Simulation summary

crystal; space group; case; method; calculated min. direct gap [eV]
Ga5AlN6 (10-10); P31m, no. 157; 4.8 Å thick film; HSE06@PBE; 2.658